Formula & Symmetry & Functional & Result \\
\hline
triclinic copper rhodium oxide CuRhO$_3$ & P$\bar{1}$, #2 & r2SCAN+U+rVV10 & largest atomic moment 0.63 μB; magnetisation 0.00 T; lead of parallel spins over the best other order -7 meV per magnetic atom \\
RuScAu$_2$O$_6$ & #2 & r2SCAN & density 7.91 g/cm³; energy above competing phases 47 meV/atom; cohesive energy 4.77 eV/atom; states at Fermi level 0.16 per eV per atom \\
monoclinic indium carbide InC$_2$ & P2$_1$/c, #14 & r2SCAN+rVV10 & volume 14.6 Å³/atom \\
triclinic SrMoSiO$_6$ & P$\bar{1}$, #2 & r2SCAN & calculated band gap 3.25 eV \\
tetragonal Sr$_2$ScCrAsO$_3$ & P4/nmm, #129 & r2SCAN & largest atomic moment 3.11 μB; magnetisation 0.00 T; size of the spin polarisation at Fermi level 0.00 %; lead of parallel spins over the best other order -198 meV per magnetic atom \\
monoclinic Cu$_2$NbO$_4$F & P2$_1$/c, #14 & r2SCAN+U+rVV10 & calculated band gap 1.74 eV \\
triclinic Cu$_2$ZrGeO$_6$ & P1, #1 & r2SCAN & largest atomic moment 0.66 μB; magnetisation 0.00 T; lead of parallel spins over the best other order -6.3 meV per magnetic atom \\
orthorhombic NbSbS$_3$ & Pnma, #62 & HSE06 & calculated band gap 0.00 eV \\